DFT results

## trigonal cobalt nickel tungsten phosphide (CoNiW2P4) (No. 164)
r2SCAN results
lattice parameter a: 3.310 Å
cell length c: 11.15 Å
density ρ: 9.557 g/cm3
mean nearest-neighbour distance: 2.318 Å
shortest center-to-vertex distance in the Co coordination polyhedron: 2.249 Å
maximum first-shell Co–neighbour separation r_max: 2.249 Å